Calculated properties

When 2D TaOClI (NbOI<sub>2</sub> prototype), Cl top / I bottom (in a form with no polar shift, on the polar form's lattice) is calculated with DFT (r2SCAN) (remark: not checked against measurements; it has no polar well), the total energy with respect to the polar structure is -0.02 meV per 8-atom cell. When an NbOI2-type monolayer of TiOCl2 (in a form with no polar shift, on the polar form's lattice) is calculated with r2SCAN+rVV10 (remark: not checked against measurements), the total energy with respect to the polar structure is 221.78 meV per 8-atom cell. When monolayer TiOBr<sub>2</sub> in the NbOI<sub>2</sub> structure (in a form with no polar shift, on the polar form's lattice) is calculated with HSE06 on r2SCAN+rVV10 geometries (remark: not checked against measurements), the total energy with respect to the polar structure is 304.51 meV per 8-atom cell.